DFT results

According to DFT (r2SCAN), the (101) surface of GaAlO2 (space group Ima2) has a surface energy σ of 0.82 J/m^2.

According to r2SCAN+rVV10, a (311) slab of sulvanite Cu3NbTe4 (remark: may be polar) has a surface energy σ of 0.71 J/m^2.

According to DFT (r2SCAN), a (100) slab of LaSnO (space group P4/nmm) has a surface energy σ of 0.74 J/m^2.

According to DFT (r2SCAN), a (01-13) slab of Zr2O (space group P-3m1) has a surface energy σ of 1.77 J/m^2.

At the DFT (r2SCAN) level, a (110) slab of Fe13Ge2 (space group C2/m) shows a surface energy σ of 2.27 J/m^2.

According to DFT (r2SCAN), the (321) surface of MgZr3 (space group Pm-3n) has a surface energy σ of 1.62 J/m^2.

At the DFT (r2SCAN) level, the (11-24) surface of BaMnTeO6 (space group P-31c) shows a surface energy σ of 0.93 J/m^2.

At the DFT (r2SCAN) level, a (110) slab of Hf2CuGe2 (space group P4/mbm) shows a surface energy σ of 1.45 J/m^2.

According to DFT (r2SCAN), the (001) surface of CaAu10Al2 (space group Fmmm) has a surface energy σ of 0.94 J/m^2.

According to DFT (r2SCAN), the (101) surface of Cu2InAlTe4 (space group I-4) has a surface energy σ of 0.39 J/m^2.

According to DFT (r2SCAN), the (10-11) surface of InGaAsP (space group R3m) has a surface energy σ of 0.86 J/m^2.

At the r2SCAN+rVV10 level, a (001) slab of KAg2SbS4 (space group I-42m) (remark: may be polar) shows a surface energy σ of 0.72 J/m^2.

At the DFT (r2SCAN) level, a (21-30) slab of La3CSb (space group P63/mmc) shows a surface energy σ of 0.63 J/m^2.

According to DFT (r2SCAN), the (001) surface of Sc5BS4 (space group I4/m) has a surface energy σ of 0.76 J/m^2.

At the DFT (r2SCAN) level, a (11-21) slab of Sm3MnAlS7 (space group P63) (remark: may be polar) shows a surface energy σ of 0.76 J/m^2.

At the DFT (r2SCAN) level, a (100) slab of Ti3GeO8 (space group P2/m) shows a surface energy σ of 0.94 J/m^2.

According to DFT (r2SCAN), the (110) surface of Ru2Ge3 (space group Pbcn) (remark: may be polar) has a surface energy σ of 1.58 J/m^2.

According to r2SCAN+rVV10, a (312) slab of ZrW7 (space group P4/mmm) has a surface energy σ of 3.77 J/m^2.

According to DFT (r2SCAN), a (10-11) slab of Rh6Sn4B (space group P63/mmc) has a surface energy σ of 1.46 J/m^2.

At the r2SCAN+rVV10 level, a (210) slab of ordered In0.75Al0.25Bi (space group P-43m) shows a surface energy σ of 0.45 J/m^2.

At the r2SCAN+U level, a (11-20) slab of Mn2FeCr3O8 (space group R-3m) shows a surface energy σ of 1.96 J/m^2.

According to r2SCAN+U, the (21-30) surface of AgCoO2 (space group P63/mmc) (no spin) has a surface energy σ of 1.63 J/m^2.

According to DFT (r2SCAN), a (112) slab of NbMo3 (space group Immm) has a surface energy σ of 2.91 J/m^2.

According to DFT-PBEsol, the (10-10) surface of HfTiAl (space group P63/mmc) has a surface energy σ of 2.09 J/m^2.

According to r2SCAN+rVV10, a (121) slab of tetragonal double perovskite Sr2GaSbO6 (remark: may be polar) has a surface energy σ of 1.60 J/m^2.

At the DFT (r2SCAN) level, a (103) slab of ThCr2Si2-type SrRh2As2 shows a surface energy σ of 0.69 J/m^2.

At the r2SCAN+rVV10 level, a (131) slab of Sc3SiTe2 (space group C2/m) shows a surface energy σ of 0.73 J/m^2.

According to DFT (r2SCAN), the (112) surface of Na3CuO2 (space group Ibam) has a surface energy σ of 0.53 J/m^2.

According to DFT (r2SCAN), a (131) slab of Hf4O (space group Cmce) has a surface energy σ of 2.21 J/m^2.

At the DFT (r2SCAN) level, a (12-32) slab of Cs2LiGa3F12 (space group R-3m) shows a surface energy σ of 0.51 J/m^2.

According to DFT (r2SCAN), a (110) slab of Cu2SnSe2S (space group Cc) has a surface energy σ of 0.37 J/m^2.

According to DFT (r2SCAN), a (213) slab of ordered ZnSn0.5Ge0.5P2 (space group I-4) (remark: may be polar) has a surface energy σ of 0.99 J/m^2.